DFT results

Task: estimate the r2SCAN meta-GGA result for the 54 In atoms in a-In-Ga-O (cation ratio In:Ga = 3:1) (defect-free quenched configuration #7) (remark: not checked against measurements; a learned potential made the glass).
Answer: initial-state In 1s core-level shift (CLS) from the mean binding energy of all In sites, averaged over the 3 with 4 O nearest neighbours 0.28 eV, initial-state In 1s core-level shift (CLS) from the mean binding energy of all In sites, averaged over the 16 with 5 O nearest neighbours 0.02 eV, initial-state In 1s core-level shift (CLS) from the mean binding energy of all In sites, averaged over the 32 with 6 O nearest neighbours -0.06 eV and initial-state In 1s core-level shift (CLS) from the mean binding energy of all In sites, averaged over the 3 with 7 O nearest neighbours 0.20 eV

Task: estimate the r2SCAN meta-GGA result for the 48 In atoms in amorphous In-Ga oxide (In:Ga = 2:1) (defect-free, quenched sample 6) (remark: not checked against measurements; a learned potential made the glass).
Answer: initial-state In 1s core-level shift (CLS) from the mean binding energy of all In sites, averaged over the 20 with 5 O nearest neighbours 0.02 eV and initial-state In 1s core-level shift (CLS) from the mean binding energy of all In sites, averaged over the 26 with 6 O nearest neighbours -0.02 eV